Computed values

crystal, symmetry, case, theory, remark, electron effective mass [m_e], experimental value
monoclinic ordered AlP0.5As0.5, "Cm, #8", -, PBE+SOC, doubtful, 0.32, -
stannite-type CuGaS4Zn2, -, "uniaxially strained by +2% along [001], zero transverse strain", PBE+rVV10L, -, 0.15, -
tetragonal GaN2Y, "P-4m2, #115", -, PBE+D3(BJ), -, 0.22, -
tetragonal ordered Mg0.25Zn0.75O, "I-42m, #121", -, PBE+D4, -, 0.21, -
trigonal ordered Al0.5Ga0.5N, "P3m1, #156", "uniaxially strained by -1.5% along [1-100], zero transverse strain", TASK, -, 0.25, -
Sc2YAlO6, P-6m2, -, mBJ, -, 0.71, -
zinc-blende SZn, "F-43m, #216", (001) plane strained biaxially by -2.4%, r2SCAN, -, 0.19, "unstrained SZn (zincblende, F-43m): electron mass 0.34 m_e (average mass at zone centre)"
orthorhombic CuK2Sb, "Cmcm, #63", (001) plane strained biaxially by +2%, PBEsol, -, 0.39, -
hexagonal ordered Hg0.5Zn0.5S, "P63mc, #186", -, PBE+U, -, 0.08, -
monoclinic Na4O3Sn, "Cc, #9", (100) plane strained biaxially by -1.6%, GLLB-SC, -, 1.42, -
Mg2InGa3O8, R-3m, -0.8% biaxial strain in the (0001) plane, r2SCAN, -, 0.30, -
hexagonal CFNaO3Zn, "P-6m2, #187", -, r2SCAN, -, 0.45, -
rhombohedral ordered In0.5Ga0.5P0.75As0.25, "R3m, #160", "uniaxially strained by +3% along [0001], zero transverse strain", r2SCAN, -, 0.05, -
orthorhombic O4SnZr, "Cmmm, #65", -, PBE, -, 0.36, -
ThPtSn, F-43m, -, SCAN, -, 0.08, -
Mg3SeTe2, P3m1, -, r2SCAN+D3(BJ), -, 0.24, -
trigonal BaCa2F6, "P-3m1, #164", -, GLLB-SC, -, 0.57, -
rhombohedral ordered Ge0.2Si0.8C, "R3m, #160", "ε_biax = +3% in the (0001) plane, all other strains zero", LDA, -, 0.32, -
orthorhombic Ge2HfO8Sn, "Cmm2, #35", -, PBEsol, -, 0.27, -
rhombohedral ordered Mg0.4Zn0.6O, "R-3m, #166", under 6 GPa, LDA, -, 0.30, -
SSeZr, -, "two-dimensional crystal, biaxial strain ε∥ = +0.5%", GFN1-xTB (tight binding), -, 1.12, -
cubic ordered LiBr0.75Cl0.25, "Pm-3m, #221", "[001], [110] shear strain component = +3.38%", PBEsol, -, 0.37, -
HfSi5N8, Pm, -, PBE, -, 0.92, -
GeSn5N8, Pm, -, GLLB-SC, -, 0.14, -